{"formula": "AlIrMg", "sg": "No. 189", "xc": "DFT-r2SCAN", "ε_2 at 3 eV excluding the intraband (Drude) term": 13, "ε_2 at 5 eV excluding the intraband (Drude) term": 5.7}
{"formula": "AlIr2ZrLa", "sg": "No. 119", "xc": "DFT-r2SCAN", "ε_2 at 3 eV excluding the intraband (Drude) term": 15, "ε_2 at 5 eV excluding the intraband (Drude) term": 9.0}
{"formula": "GaAuTi", "sg": "No. 194", "xc": "DFT-r2SCAN", "ε_2 at 0.5 eV excluding the intraband (Drude) term": 42, "ε_2 at 0.75 eV excluding the intraband (Drude) term": 31, "ε_2 at 1 eV excluding the intraband (Drude) term": 27, "ε_2 at 1.25 eV excluding the intraband (Drude) term": 25, "ε_2 at 1.5 eV excluding the intraband (Drude) term": 23, "ε_2 at 2 eV excluding the intraband (Drude) term": 22}
{"formula": "SrPdCuGa2", "sg": "I-4m2", "xc": "DFT-r2SCAN", "ε_2 at 0.5 eV excluding the intraband (Drude) term": 57, "ε_2 at 0.75 eV excluding the intraband (Drude) term": 37, "ε_2 at 1 eV excluding the intraband (Drude) term": 30, "ε_2 at 1.25 eV excluding the intraband (Drude) term": 23, "ε_2 at 1.5 eV excluding the intraband (Drude) term": 18, "ε_2 at 2 eV excluding the intraband (Drude) term": 13}
{"formula": "Cr3Ta4", "sg": "No. 191", "xc": "DFT-r2SCAN", "ε_2 at 0.5 eV excluding the intraband (Drude) term": 54, "ε_2 at 0.75 eV excluding the intraband (Drude) term": 47, "ε_2 at 1 eV excluding the intraband (Drude) term": 53, "ε_2 at 1.25 eV excluding the intraband (Drude) term": 48, "ε_2 at 1.5 eV excluding the intraband (Drude) term": 39, "ε_2 at 2 eV excluding the intraband (Drude) term": 36}
{"formula": "SnAlAu3Ca", "sg": "No. 15", "xc": "DFT-r2SCAN", "ε_2 at 0.5 eV excluding the intraband (Drude) term": 86, "ε_2 at 0.75 eV excluding the intraband (Drude) term": 77, "ε_2 at 1 eV excluding the intraband (Drude) term": 61, "ε_2 at 1.25 eV excluding the intraband (Drude) term": 45, "ε_2 at 1.5 eV excluding the intraband (Drude) term": 35, "ε_2 at 2 eV excluding the intraband (Drude) term": 20}
{"formula": "GaRhNb", "sg": "No. 187", "xc": "DFT-r2SCAN", "ε_2 at 0.5 eV excluding the intraband (Drude) term": 9.7, "ε_2 at 0.75 eV excluding the intraband (Drude) term": 3.8, "ε_2 at 1 eV excluding the intraband (Drude) term": 8.0, "ε_2 at 1.25 eV excluding the intraband (Drude) term": 15, "ε_2 at 1.5 eV excluding the intraband (Drude) term": 26, "ε_2 at 2 eV excluding the intraband (Drude) term": 33}
{"formula": "Hf4GaC2Bi", "sg": "No. 187", "xc": "DFT-r2SCAN", "ε_2 at 3 eV excluding the intraband (Drude) term": 11, "ε_2 at 5 eV excluding the intraband (Drude) term": 11}
{"formula": "MnNi9Ga2", "sg": "P4/mmm", "xc": "DFT-r2SCAN", "ε_2 at 3 eV excluding the intraband (Drude) term": 12, "ε_2 at 5 eV excluding the intraband (Drude) term": 7.4}
{"formula": "Nb6RuZn", "sg": "Pm-3", "xc": "DFT-r2SCAN", "ε_2 at 3 eV excluding the intraband (Drude) term": 20, "ε_2 at 5 eV excluding the intraband (Drude) term": 12}
{"formula": "AlIn2Pt9", "sg": "No. 123", "xc": "DFT-r2SCAN", "ε_2 at 3 eV excluding the intraband (Drude) term": 14, "ε_2 at 5 eV excluding the intraband (Drude) term": 7.0}
{"formula": "PtPdCuSe4", "sg": "No. 74", "xc": "DFT-r2SCAN", "ε_2 at 3 eV excluding the intraband (Drude) term": 10, "ε_2 at 5 eV excluding the intraband (Drude) term": 5.4}
{"formula": "AuCu2Pd", "sg": "No. 123", "xc": "DFT-r2SCAN", "ε_2 at 0.5 eV excluding the intraband (Drude) term": 41, "ε_2 at 0.75 eV excluding the intraband (Drude) term": 15, "ε_2 at 1 eV excluding the intraband (Drude) term": 17, "ε_2 at 1.25 eV excluding the intraband (Drude) term": 28, "ε_2 at 1.5 eV excluding the intraband (Drude) term": 24, "ε_2 at 2 eV excluding the intraband (Drude) term": 16}
{"formula": "AlZn11Ca", "sg": "No. 12", "xc": "DFT-r2SCAN", "ε_2 at 3 eV excluding the intraband (Drude) term": 14, "ε_2 at 5 eV excluding the intraband (Drude) term": 3.4}
{"formula": "IrRhMgGe", "sg": "No. 216", "xc": "DFT-r2SCAN", "ε_2 at 0.5 eV excluding the intraband (Drude) term": 20, "ε_2 at 0.75 eV excluding the intraband (Drude) term": 32, "ε_2 at 1 eV excluding the intraband (Drude) term": 32, "ε_2 at 1.25 eV excluding the intraband (Drude) term": 25, "ε_2 at 1.5 eV excluding the intraband (Drude) term": 20, "ε_2 at 2 eV excluding the intraband (Drude) term": 19}
{"formula": "V3Ta2Si", "sg": "No. 166", "xc": "DFT-r2SCAN", "ε_2 at 3 eV excluding the intraband (Drude) term": 17, "ε_2 at 5 eV excluding the intraband (Drude) term": 13}